Calculated properties

Within GGA-PBEsol, AgZnAsSe4 (space group I-4, tetragonal) is found to have a wavenumber of the lowest-lying optical phonon at the Brillouin zone centre (negative if imaginary) of 48.12 1/cm.